Calculated properties

1. aqueous F⁻-assisted H₂O₂ oxidation of the Si-Si bond of SiH(SiH₃)(OH)-SiH₃, a cluster model for silicon, 3 further explicit waters, etchant at 1 mol/L, its parts already together, multistep oxidation: r2SCAN-D4/SMD//B3LYP-D4 (remark: this method missed its lab check) Gibbs energy barrier at 25 °C (largest rise from the reactants or any minimum reached first) 61.4 kJ/mol, log10 of the Eyring rate per bond in s⁻¹ (25 °C, 1 mol/L of preassociated etchant) 2.0
2. gallium vacancy near the interface of HfO₂ with the (110) surface of GaAs, 5.0 Å into the GaAs from interface 2, the lower (110) face of GaAs against HfO2, at a site bonded to 4 As: DFT-HSE06 (remark: one site in one model; this method missed its lab check) transition level above valence band of GaAs (-2/-3) 0.70 eV, transition level below conduction band of GaAs (-2/-3) 0.55 eV, transition level above valence band of amorphous HfO2 (-2/-3) 3.87 eV, transition level below conduction band of amorphous HfO2 (-2/-3) 1.69 eV
3. amorphous Ga-Zn-O with Ga:Zn = 5:1, Ga atom (bonded to 4 O; 2.90 Å from the defect) at interstitial H (charge +1; as a hydroxyl; nearest metals Ga at 2.4 Å, Ga at 2.5 Å, Ga at 2.9 Å, Ga at 3.0 Å and Ga at 3.0 Å): LAK on r2SCAN geometries (remark: such values missed their lab check; a learned potential made the glass) quadrupole coupling C_Q of ⁷¹Ga -15.0 MHz
4. α-cristobalite SiO₂ (101) slab, NH₂ coverage 4.9 nm⁻², etch step (*O)3Si(NH2) + HCl(g) → (*O)3SiCl + NH3(g) (HCl replacing NH2), 1.63 nm² cell: HSE06-D3(BJ)//r2SCAN+rVV10 (remark: r2SCAN+rVV10 missed its lab check on barriers; a higher saddle may lie on the way; a lower path may exist; the saddle covers only a later part of the step; the surface is metastable, as it has a lower form) transition-state energy (relative to the separated reactants) 0.45 eV
5. free-standing rutile (P42/mnm) SnO₂(110) slab with 6 cation layers, 2×1 cell, bare, doped with 1 Ti for Sn per 43 Å² cell, dopants in the middle layers: one-shot HSE06 on r2SCAN+rVV10 orbitals and geometries (remark: not checked against measurements; the k-mesh can miss a band edge) ionisation energy (face with the higher vacuum level) 8.67 eV, ionisation energy (face with the lower vacuum level) 8.56 eV, electron affinity (face with the higher vacuum level) 6.22 eV, electron affinity (face with the lower vacuum level) 6.11 eV, calculated band gap (counting any surface states) 2.4 eV
6. pristine Si(001)(2×1), band of the symmetric Si-Cl stretch of Cl bonded to Si (one mode per cell) at the reacting site after the step SiH2Cl2(g) → SiHCl2* + H* (at the two atoms of one dimer (bare Si and bare C)), 2.4 nm² cell: rev-vdW-DF2 (remark: the product may have lower forms) harmonic wavenumber 482 cm-1
7. TaN in P6̄m2, Cl interstitial (Clᵢ), most stable site, Cl takes a site of N and pushes that atom out, Cl next to 6 Ta and 4 N, host N displaced off the lattice sites, Cl taken from Cl2 gas: DFT-r2SCAN (remark: not checked against measurements; the small cell strains the interstitial, raising its energy) solution energy (without zero-point energy) 9.14 eV, solution energy (with zero-point energy) 9.20 eV
8. gaseous Mo(NH2NH)F4: ωB97M-V//ωB97X-D3(BJ) ground-state spin multiplicity 2
9. α-Ga₂O₃, Au interstitial (Auᵢ): DFT-r2SCAN Bader charge of the Au atom (defect charge +1) 0.34 e, Bader charge of the Au atom (defect charge -1) -0.30 e
10. the reaction N2H4* → NH2NH* + H* on Ru(0001) precovered with 3.1 Me-amd per nm², 1.59 nm² cell, Me-amd: N,N'-dimethylacetamidinate: optB88-vdW//rev-vdW-DF2 (remark: the same calculation in rev-vdW-DF2 missed its lab check on clean surfaces' barriers; any barrier to entering the layer is left out) energy of the transition state relative to the gas-phase reactant 0.13 eV
11. NbAs in I4₁md, suspended (001)-oriented film, 2.95 nm in thickness,, 20 atomic layers, unlike faces with the top one Nb-terminated, with 8.3 H atoms/nm² adsorbed in an ordered layer on the top face, 300 K, current along the less conductive in-plane <100> axis: DFT-r2SCAN (remark: not checked against measurements; magnetic here, unlike the bulk, perhaps spuriously; its moments are unsure; functionals differ widely on its moments; not relaxed again in its lowest spin state; another spin state competes) ballistic conductance per width (Fermi level shifted by -0.2 eV) 10.2 G₀/nm, ballistic conductance per width (Fermi level shifted by -0.1 eV) 8.37 G₀/nm, ballistic conductance per width (Fermi level shifted by +0.1 eV) 4.81 G₀/nm, ballistic conductance per width (Fermi level shifted by +0.2 eV) 5.00 G₀/nm
12. O vacancy in the near-interface region of SiO₂ on strained Si₀.₇₅Ge₀.₂₅(001) (matched to Si), 5.7 Å into the amorphous SiO2 from interface 1, total charge 0, reaction: Si-Si + NH3 → Si-NH2 + H-Si: HISS (remark: one path at one site in one model; an end point may not be fully relaxed; may include a change elsewhere in the stack; not checked against measurements) energy of the transition state relative to the neutral site alone and NH3 in the gas 0.68 eV, energy of the final state relative to the neutral site alone and NH3 in the gas -1.77 eV
13. C substituting for Si at the coincidence interface of C54 TiSi2(001) with bcc Ta(110), one solute atom per 1.18 nm², matched at 6:15 surface cells, rotated by 10.7°, Ta strained by 1.6% and 0.2%, with a the shortest axis and c the longest: DFT-r2SCAN (remark: this method missed its lab check; an idealized interface, with no sites tried inside the Ta; a lower, rearranged form isn't counted; the conductor would break within itself first) Rice-Wang change in the work of separation per solute atom (negative if embrittling) (solute on the TiSi2 fracture surface) -0.75 eV, change in the work of separation per area (solute on the TiSi2 fracture surface) -0.10 J/m²
14. amorphous Ga-Zn-O with Ga:Zn = 1:1, O atom (bonded to 3 Ga at 1.86 to 1.90 Å), defect-free, quenched sample 6: r2SCAN with semicore states (remark: such values missed their lab check; a learned potential made the glass) quadrupole coupling C_Q of ¹⁷O 5.75 MHz
15. gaseous Cr(CO)4(PH3)⁻, doublet, anion of: tetracarbonyl(phosphine)chromium: ωB97X-D3(BJ) Hirshfeld charge on the Cr atom 0.08 e, least positive Hirshfeld charge on one carbonyl ligand -0.31 e, most positive Hirshfeld charge on one carbonyl ligand -0.25 e, Hirshfeld charge on the phosphine ligand 0.02 e, Hirshfeld spin population on the Cr atom 0.39, lowest Hirshfeld spin population on one carbonyl ligand -0.02
16. the reaction Ir(EtCp)(chd)* → Ir(cyclo[C(CHCH3)CHCHCHCH])(chd)* + H* on Ir(211), chd: 1,3-cyclohexadiene: RPBE//rev-vdW-DF2 (remark: an adsorbate's ring lies on the surface, and has nearly left its metal; the saddle is mainly another motion than the bond's breaking) activation barrier from the adsorbed reactant 0.40 eV